{"formula": "barium copper oxide BaCu2O2", "sg": "I41/amd", "case": "+4.5% [100]/[001] shear strain", "xc": "r2SCAN meta-GGA", "remark": "without LO-TO splitting", "ω_max(Γ) [cm-1]": 613}
{"formula": "yttrium scandium indium nitride Y2Sc3In2N7", "sg": "R3m", "case": "under biaxial strain of -1.5% in the (0001) plane", "xc": "PET-OMat-S (machine-learned potential)", "energy relative to the unstrained structure [meV/atom]": 7.223, "mean in-plane normal stress in the tension-positive convention [GPa]": -6.151}